Computed values

antiparallel bilayer of MgCl2 on GaS midway between AbbA BaC and AbbA CbA stacking, sites labeled bottom to top, uppercase for anions and lowercase for cations, strained to the same lattice parameter by LDA (remark: not checked against measurements) => total energy relative to the AbbA BaC-stacked bilayer 10.45 meV per unit cell, interlayer gap Δz between the interfacial atomic planes 3.145 angstrom, electrostatic potential offset between vacuum plateaus (top minus bottom) 102.4 mV